Simulation summary

crystal  space group  case  functional  result
Sn$_{3}$AsTe$_{2}$  P$\bar{1}$  Cl$_{\mathrm{Te}}$ defect, 1 in 12  DFT-LDA  electronic DOS in a window of about ±0.4 eV centered on the Fermi energy 0.390 states/eV per atom
KCuH$_{2}$  I$\bar{4}$2d  V$_{\mathrm{Cu}}$ (q = 0) defect, 32-atom cell, from the pure elements  r2SCAN meta-GGA  defect formation enthalpy ΔH$_{f}$ 1.24 eV